First-principles data

PET-MAD-S 1.6 (machine-learned potential) gives ordered Ta₀.₅Nb₀.₅Mo₀.₅W₀.₅Se₄ (Pm, monoclinic) (remark: doubtful: it includes the strain energy of another functional's geometry) a mixing enthalpy with respect to Pm Nb₂MoWSe₈ and Pm Ta₂MoWSe₈ of 0.544 meV/atom.